First-principles data

According to RPBE on rescaled r2SCAN geometries, the N-N pair (interstitial N) in Cu (Fm-3m) (108-site supercell, 3.71 Å apart, sharing 1 host neighbour, each N beside 6 Cu) (remark: not checked against measurements) has an Eb (positive if bound) of 0.139 eV.
At the r2SCAN meta-GGA level, the W-O pair (W on Al's site and interstitial O) in Al (Fm-3m) (108-site supercell) (remark: not checked against measurements; may not be converged with the k-mesh) shows a binding energy Eb in the most energetically favorable arrangement identified (positive values indicate attraction) of 0.048 eV.